Simulation summary

compound & symmetry & case & measured & theory & remark & E_f [eV atom⁻¹] \\
\hline
Li5MnPt6 & Immm & - & - & SevenNet-0 (machine-learned potential) & not the ground state & -0.55 \\
CaAs & P6_3/mmc, hexagonal & input structure: wurtzite (B4) & - & MS-PBEl & - & -0.58 \\
Sr3Al2O6 & R-3c & - & Sr3Al2O6 (Pa-3): formation enthalpy = -844.79 kcal/mol, or -3.3303 eV/atom (298 K) & MS1 & - & -2.86 \\
Ca2FePbO6 & I4/m & - & - & DFT-r2SCAN & not the ground state; doubtful & -2.02 \\
Hf2FeSi & I-4m2 & - & - & DFT-r2SCAN & doubtful: the cells may be in different spin or electronic states, so their differences needn't come from the stated change & -0.44 \\
Hg6S2SeTe3 & Pmmm, orthorhombic & - & - & r²SCAN+rVV10 & - & -0.06 \\
Al6TeO12 & R-3, rhombohedral & - & - & DFT-r2SCAN & - & -2.80 \\
CuScTe2 & P-4m2 & - & - & RPA@r²SCAN & doubtful: it includes the strain energy of another functional's geometry & -0.81 \\
InAl2N2As & P3m1, trigonal & - & - & vdW-DF2 & - & -0.85 \\
Li2MgCl4 & Cmmm & - & - & DFT (LDA) & - & -2.13 \\
NaScW2O8 & P-3m1, trigonal & - & - & MS0 & - & -2.55 \\
Pb2Sn2S3Te & Pmm2, orthorhombic & - & - & DFT-PBEsol & - & -0.42 \\
PtPd2Cu9 & I4/mmm & I4/mmm order with 56% unlike pairs & - & DFT-r2SCAN & - & -0.13 \\
Sc4SiGeS2 & Cmmm, orthorhombic & - & - & DFT-r2SCAN & - & -1.49 \\
HgZn5Te6 & P3m1, trigonal & - & - & DFT (LDA) & doubtful: it includes the strain energy of another functional's geometry & -0.18 \\
Y3ScIn4 & Im-3m, cubic & - & - & TPSS & doubtful: it includes the strain energy of another functional's geometry & -0.50 \\
Rh2CoPtAl4 & R-3m & - & - & DFT-PBEsol & - & -0.90 \\
CoAu7 & Fm-3m, cubic & - & - & DFT-HSE06 & not the ground state & -0.02 \\
Ti2Ru3Ni2Al3 & P4mm, tetragonal & - & - & DFT-r2SCAN & - & -0.75 \\
Sr3HfSnO7 & I4mm, tetragonal & - & - & MS-PBEl & doubtful: it includes the strain energy of another functional's geometry & -2.76 \\
In3Ga2BN6 & P3m1 & - & - & PET-OMAD-S (machine-learned potential) & - & -0.10 \\
CuHgTlTe3 & Cm, monoclinic & - & - & DFT (LDA) & - & -0.10 \\
Fe5BSi2 & I4/mcm & - & - & PET-OMat-S (machine-learned potential) & - & -0.34 \\
Pb3Sc4O9 & R3 & - & - & DFT-PBEsol & - & -2.62 \\